We ran AM05 on a vanadium substitutional on tantalum (12-fold site) in Ta$_{3}$B$_{4}$ (Immm) (1 of 15 replaced) (remark: doubtful: it includes the strain energy of another functional's geometry) and found that its substitutional energy is 0.29 eV.